tetragonal LaSi2TaO8 (100) [I-4m2], t_film = 10.3 Å / GGA-PBEsol / mean NN distance 1.732 Å / geometric slab thickness excluding atomic radii 9.248 Å / minimum nearest-neighbour distance 1.592 Å